Calculated properties

α-quartz silicon dioxide [P3_221, no. 154], Mg-for-Si substitution complexed with interstitial Cu, charge +2, spin 3/2, about C1 symmetry, nucleus: Cu with 3 O at 1.85 to 1.94 Å, part of the defect, 3.95 Å from the atom with the most spin / PBEsol on HSE06 geometries (remark: transition-metal guests' couplings missed their lab check; much of the isotropic part may be the PAW potential's error; the orbital term is left out, and may be large) / isotropic ⁶³Cu HFCC -28.7 MHz
monoclinic HfO2 [P21/c], Ca on Hf's site next to interstitial Cu, charge +2, spin 1/2, about C1 symmetry, nucleus: Cu with 4 O at 1.80 to 1.83 Å, 1 Ca at 2.56 Å and 1 Hf at 2.60 Å, part of the defect, 3.86 Å from the atom with the most spin / PBEsol on HSE06 geometries (remark: transition-metal guests' couplings missed their lab check) / isotropic ⁶³Cu HFCC -3.39 MHz / ⁶³Cu anisotropic hyperfine constant b (A∥ = a + 2b) -1.42 MHz